Computed values

| Compound | Space group | Method | Result |
|---|---|---|---|
| half-Heusler IrZrAs | - | DFT (r2SCAN) | one-dimensional r.m.s. amplitude of vibration of zirconium atoms at 298 K 0.061 Å; one-dimensional r.m.s. amplitude of vibration of iridium atoms at 298 K 0.064 Å; one-dimensional r.m.s. amplitude of vibration of arsenic atoms at 298 K 0.067 Å |
| Nb3S4 | P63/m | DFT (r2SCAN) | one-dimensional r.m.s. amplitude of vibration of niobium atoms at 298 K 0.073 Å; one-dimensional r.m.s. amplitude of vibration of sulfur atoms at 298 K 0.075 Å |